Calculated properties

ZnMnAlS$_4$ (Imma) (600 K) was studied in r²SCAN (remark: metallic, and in good metals electrons carry most of the heat; the lattice part leaves out scattering by electrons, so may be too high), where its κ$_{ph}$ ∥ a equals 3.6 W/mK, its κ$_L$,b equals 3.8 W/mK and its lattice thermal conductivity along [001] equals 4.0 W/mK.
Within r2SCAN+rVV10, CsTmCdTe3 (Cmcm) (at 300 K) is found to have a phononic part of the thermal conductivity of 1.1 W/mK, a monoisotopic lattice thermal conductivity of 1.1 W/mK, a phonon thermal conductivity for a grain size of 100 nm of 0.88 W/mK, a phonon thermal diffusivity D$_{ph}$ of 0.99 mm²/s, an isochoric volumetric heat capacity of 1.12 MJ/(m³ K) and a heat-capacity-weighted anharmonic phonon linewidth as a percentage of frequency of 2.0.
Within r²SCAN, ScIn(BO3)2 (R-3) (at 600 K) is found to have a phononic part of the thermal conductivity of 6.6 W/mK, a monoisotopic lattice thermal conductivity of 6.8 W/mK, a phonon thermal conductivity for a grain size of 100 nm of 4.8 W/mK, a phonon thermal diffusivity D$_{ph}$ of 1.9 mm²/s, an isochoric volumetric heat capacity of 3.42 MJ/(m³ K) and a heat-capacity-weighted anharmonic phonon linewidth as a percentage of frequency of 2.4.
Within r2SCAN+rVV10, Zn$_2$GaCr$_3$Te$_8$ (R-3m) (300 K) is found to have a phononic part of the thermal conductivity of 5.4 W/mK, a monoisotopic lattice thermal conductivity of 5.5 W/mK, a phonon thermal conductivity for a grain size of 100 nm of 2.5 W/mK, a phonon thermal diffusivity D$_{ph}$ of 3.6 mm²/s, an isochoric volumetric heat capacity of 1.50 MJ/(m³ K) and a heat-capacity-weighted anharmonic phonon linewidth as a percentage of frequency of 1.2.
alpha-Ba$_2$ZrF$_8$ (300 K) was studied in r²SCAN, where its phononic part of the thermal conductivity equals 1.2 W/mK, its monoisotopic lattice thermal conductivity equals 1.2 W/mK, its phonon thermal conductivity for a grain size of 100 nm equals 1.1 W/mK, its phonon thermal diffusivity D$_{ph}$ equals 0.48 mm²/s, its isochoric volumetric heat capacity equals 2.45 MJ/(m³ K) and its heat-capacity-weighted anharmonic phonon linewidth as a percentage of frequency equals 5.5.
Within r2SCAN+rVV10, BaIn$_2$P$_2$ (P6$_3$/mmc) (600 K) is found to have a κ$_{ph}$ ∥ a of 3.9 W/mK, a κ$_L$,b of 3.9 W/mK and a lattice thermal conductivity along [001] of 2.5 W/mK.
Cs$_3$Fe$_2$F$_9$ (P6$_3$/mmc) (300 K) was studied in r2SCAN+U, where its phononic part of the thermal conductivity equals 0.89 W/mK, its monoisotopic lattice thermal conductivity equals 0.89 W/mK, its phonon thermal conductivity for a grain size of 100 nm equals 0.80 W/mK, its phonon thermal diffusivity D$_{ph}$ equals 0.45 mm²/s, its isochoric volumetric heat capacity equals 1.99 MJ/(m³ K) and its heat-capacity-weighted anharmonic phonon linewidth as a percentage of frequency equals 6.0.
Within r2SCAN+rVV10, RhSF (P3m1) (at 600 K) is found to have a phononic part of the thermal conductivity of 16 W/mK, a monoisotopic lattice thermal conductivity of 16 W/mK, a phonon thermal conductivity for a grain size of 100 nm of 12 W/mK, a phonon thermal diffusivity D$_{ph}$ of 6.1 mm²/s, an isochoric volumetric heat capacity of 2.66 MJ/(m³ K) and a heat-capacity-weighted anharmonic phonon linewidth as a percentage of frequency of 2.4.
Within r2SCAN+rVV10, ZnSnSbP (Cc) (300 K) is found to have a κ$_{ph}$ ∥ a of 13 W/mK, a κ$_L$,b of 13 W/mK and a lattice thermal conductivity along [001] of 14 W/mK.
Within r²SCAN, MgZnHfO$_4$ (Imma) (300 K) is found to have a κ$_{ph}$ ∥ a of 11 W/mK, a κ$_L$,b of 16 W/mK and a lattice thermal conductivity along [001] of 9.7 W/mK.
Ti$_2$Pd$_2$GaBi (I-42d) (300 K) was studied in r²SCAN, where its κ$_{ph}$ ∥ a equals 8.2 W/mK, its κ$_L$,b equals 8.2 W/mK and its lattice thermal conductivity along [001] equals 8.0 W/mK.
CaBi$_2$O$_6$ (P4$_2$/mnm) (300 K) was studied in r²SCAN, where its κ$_{ph}$ ∥ a equals 9.0 W/mK, its κ$_L$,b equals 9.0 W/mK and its lattice thermal conductivity along [001] equals 8.4 W/mK.
Within r²SCAN, ZnNbO3F (C2/m) (at 600 K) is found to have a κ$_{ph}$ ∥ a of 1.9 W/mK, a κ$_L$,b of 3.4 W/mK and a lattice thermal conductivity along [001] of 3.1 W/mK.
Within r2SCAN+rVV10, CuGaTeSe (I212121) (at 300 K) is found to have a phononic part of the thermal conductivity of 7.8 W/mK, a monoisotopic lattice thermal conductivity of 7.9 W/mK, a phonon thermal conductivity for a grain size of 100 nm of 3.5 W/mK, a phonon thermal diffusivity D$_{ph}$ of 4.7 mm²/s, an isochoric volumetric heat capacity of 1.64 MJ/(m³ K) and a heat-capacity-weighted anharmonic phonon linewidth as a percentage of frequency of 1.6.
Within r2SCAN+U, Fe-langasite Ba$_3$Fe$_3$TaSi$_2$O$_{14}$ (300 K) is found to have a phononic part of the thermal conductivity of 2.0 W/mK, a monoisotopic lattice thermal conductivity of 2.0 W/mK, a phonon thermal conductivity for a grain size of 100 nm of 1.6 W/mK, a phonon thermal diffusivity D$_{ph}$ of 0.94 mm²/s, an isochoric volumetric heat capacity of 2.13 MJ/(m³ K) and a heat-capacity-weighted anharmonic phonon linewidth as a percentage of frequency of 3.0.
Within r²SCAN, MgIn$_2$N$_2$ (R-3m) (600 K) is found to have a κ$_{ph}$ ∥ a of 4.5 W/mK, a κ$_L$,b of 4.5 W/mK and a lattice thermal conductivity along [001] of 4.2 W/mK.